Calculated properties

interstitial Mo in amorphous SrTiO3, charge +1, mean over cells' lowest sites | r2SCAN (remark: this method missed its lab check; a learned potential made the glass) | first-neighbour distance of the Mo atom 1.98 Å
Ti (P63/mmc), Mo substituting for Ti at the unstable stacking fault for 1/3[-12-10] slip on (10-10) | r2SCAN (remark: this method probably overstates the magnetism) | nearest-neighbor distance of Mo on the site nearest the fault plane 2.55 Å | shortest bond length of Mo in the bulk-like region away from the fault 2.725 Å